Computed values

compound & space group & system & method & remark & isotropic ²⁷Al HFCC [MHz] & ²⁷Al anisotropic hyperfine constant b (A∥ = a + 2b) [MHz] \\
\hline
alpha-Al2O3 & R-3c & interstitial Cu, charge +2, spin 1/2, about Ci symmetry, nucleus: Al with 6 O at 1.82 to 2.08 Å, 2.84 Å from the atom with the most spin, mean of 2 alike & DD-PBE0 on HSE06 geometries & the isotropic part lacks core polarization & -1.82 & 0.72 \\